First-principles data

compound & symmetry & system & theory & computed E$_{gap}$ [eV] \\
\hline
Mg4Cd2TeSe5 & P1 & - & PBEsol & 1.6 \\
Li$_{2}$S$_{2}$Se$_{2}$SnZn & C2 & - & TASK & 2.6 \\
NaSe & C2/m & fixed NaS cell & vdW-DF-cx & 0.5 \\
BaCaBiTaO6 & R3 & - & HSE06 & 4.0 \\